DFT results

1. silanol-terminated SiO2(101) in the α-cristobalite structure, αOH = 4.9 OH/nm² (single silanols only), reaction O-Mg(C5H5)* + NH3 → O-Mg(NH2)* + CpH (co-reactant's ligand exchange; following O-H* + MgCp2 → O-Mg(C5H5)* + CpH; the grafted Mg is bonded to one O and one OH of the surface), 1.63 nm² surface cell: r2SCAN+rVV10 (remark: not checked against measurements) adsorption energy before reaction (negative if bound) -1.13 eV, reaction energy (from the separated reactants to the separated products, at the best site found) 1.19 eV
2. clean Si(001)-(2×1), reaction Si3H8(g) → SiH(SiH3)2* + H* (dissociative adsorption) at the two atoms of one dimer (bare Si and bare Si), 2.36 nm² surface cell: RPBE//r2SCAN+rVV10 (remark: not checked against measurements) adsorption energy before reaction (negative if bound) 0.19 eV, reaction energy (from the separated reactants to the product) -1.61 eV